Calculations on an isolated pair of neutral C and Au atoms (lowest electronic state found, spin-unrestricted) with scalar-relativistic r2SCAN yield a net unpaired electron count at an internuclear distance of 0.5 Å of 3, a net unpaired electron count at an internuclear distance of 0.6 Å of 3, a net unpaired electron count at an internuclear distance of 0.7 Å of 1, a net unpaired electron count at an internuclear distance of 0.8 Å of 1, a net unpaired electron count at an internuclear distance of 0.9 Å of 1 and a net unpaired electron count at an internuclear distance of 1 Å of 1.